CCSD(T)//ωB97X-D3(BJ) run on gas-phase formation of Rh(CH3)Cl2 and Ga(CH3)2Cl from RhCl3 and Ga(CH3)3 via ligand exchange (remark: not checked against measurements; a ground state's spin is unsure; a large T1 diagnostic) finished: reaction enthalpy at 298 K = -142.2 kJ/mol
PW6B95-D3(BJ)//ωB97X-D3(BJ) run on gas-phase proton-transfer reaction Si(CH3)4 + PH3 → CH3Si(CH3)2PH2 + CH4 finished: reaction enthalpy at 298 K = -25.7 kJ/mol
PW6B95-D3(BJ)//ωB97X-D3(BJ) run on gas-phase addition Ta((CH3)3CN)(N(CH3)2)3 + BCl3 -> Ta(BCl2NC(CH3)3)(N(CH3)2)3Cl (remark: not checked against measurements; a species has a lower, rearranged form) finished: reaction enthalpy at 298 K = -183.3 kJ/mol
PBE0-D3(BJ)//ωB97X-D3(BJ) run on the gas-phase ligand exchange NbBr5 + SiH(CH3)3 → NbHBr4 + SiBr(CH3)3 (remark: not checked against measurements) finished: reaction enthalpy at 298 K = -14.1 kJ/mol
PW6B95-D3(BJ)//ωB97X-D3(BJ) run on the gas-phase insertion ScCp2Cl + SiH2 → Sc(SiH2Cl)Cp2 (remark: the same calculation in ωB97M-V missed its lab check on transition metals' reaction enthalpies; the bond is only partly broken in the product) finished: reaction enthalpy at 298 K = -179.4 kJ/mol
ωB97M-V//ωB97X-D3(BJ) run on the gas-phase protolysis PtF6 + HCl → PtClF5 + HF (remark: this method missed its lab check on transition metals' reaction enthalpies; strong spin-orbit coupling is left out) finished: reaction enthalpy at 298 K = -77.5 kJ/mol, Gibbs energy of reaction at 100 °C and 1 bar = -83.1 kJ/mol, Gibbs energy of reaction at 200 °C and 1 bar = -84.7 kJ/mol, Gibbs energy of reaction at 300 °C and 1 bar = -86.3 kJ/mol, Gibbs energy of reaction at 400 °C and 1 bar = -87.9 kJ/mol
ωB97M-V//ωB97X-D3(BJ) run on gas-phase ligand exchange MgCp2 + Al(CH3)3 → Mg(CH3)Cp + Al(CH3)2Cp (remark: not checked against measurements) finished: reaction enthalpy at 298 K = 74.8 kJ/mol, Gibbs energy of reaction at 100 °C and 1 bar = 68.1 kJ/mol, Gibbs energy of reaction at 200 °C and 1 bar = 66.4 kJ/mol, Gibbs energy of reaction at 300 °C and 1 bar = 64.6 kJ/mol, Gibbs energy of reaction at 400 °C and 1 bar = 62.8 kJ/mol
PW6B95-D3(BJ)//ωB97X-D3(BJ) run on gas-phase proton-transfer reaction IrF6 + PH3 → Ir(PH2)F5 + HF (remark: the same calculation in ωB97M-V missed its lab check on transition metals' reaction enthalpies; spin-contaminated; a ground state's spin is unsure; a species has a lower, rearranged form; strong spin-orbit coupling is left out) finished: reaction enthalpy at 298 K = -82.9 kJ/mol
ωB97M-V//ωB97X-D3(BJ) run on the gas-phase protolysis Ru(OH)Cl3 + H2O → Ru(OH)2Cl2 + HCl (remark: this method missed its lab check on transition metals' reaction enthalpies) finished: reaction enthalpy at 298 K = 10.3 kJ/mol, Gibbs energy of reaction at 100 °C and 1 bar = 16.1 kJ/mol, Gibbs energy of reaction at 200 °C and 1 bar = 17.3 kJ/mol, Gibbs energy of reaction at 300 °C and 1 bar = 18.5 kJ/mol, Gibbs energy of reaction at 400 °C and 1 bar = 19.6 kJ/mol
ωB97M-V//ωB97X-D3(BJ) run on gas-phase formation of BH3 and SiH3CH3 from BH2CH3 and SiH4 via ligand exchange (remark: not checked against measurements) finished: reaction enthalpy at 298 K = 15.4 kJ/mol, Gibbs energy of reaction at 100 °C and 1 bar = 18.7 kJ/mol, Gibbs energy of reaction at 200 °C and 1 bar = 19.4 kJ/mol, Gibbs energy of reaction at 300 °C and 1 bar = 20.1 kJ/mol, Gibbs energy of reaction at 400 °C and 1 bar = 20.8 kJ/mol
r2SCAN-D4//ωB97X-D3(BJ) run on formation of MoOBr4 and N2 from MoBr4 and N2O by gas-phase O-atom transfer (remark: the same calculation in ωB97M-V missed its lab check on transition metals' reaction enthalpies) finished: reaction enthalpy at 298 K = -254.3 kJ/mol
PBE0-D3(BJ)//ωB97X-D3(BJ) run on the gas-phase ligand exchange Ru(acac)2(CO)2 + Al(CH3)3 → Ru(acac)(CH3)(CO)2 + Al(acac)(CH3)2, acac: acetylacetonate (remark: not checked against measurements) finished: reaction enthalpy at 298 K = -146.9 kJ/mol